Computed values

## (10-10) Au6SrSi surface in #166, 5.8 Å film
HSE06 results
remark: doubtful
WF: 4.31 eV